First-principles data

Formula; Space group; Functional; Remark; Formation energy per atom [eV per atom]; lab value
AgAu; Imma; r2SCAN meta-GGA; -; -0.08; Ag0.5Au0.5 (alloy, Fm-3m): formation enthalpy = -0.95 kcal/mol (solid solution)
Cu2Ag2EuSrGe4; C222; DFT (PBEsol); -; -0.40; -
RhSrNaF6; P312; SevenNet-l3i5 (machine-learned potential); -; -2.68; -
CoIr3; I4/mmm; HSE06 hybrid DFT; doubtful: it includes the strain energy of another functional's geometry; -0.07; -